DFT results

r2SCAN run on hexagonal Hf5Ga3 (space group P63/mcm, #193), partner: Ag(111), face: (0 0 1) finished: r2SCAN work of adhesion to Ag(111) = 2.31 J/m2, adhesion-to-cohesion ratio for contact with silver (111) at the r²SCAN level = 1.28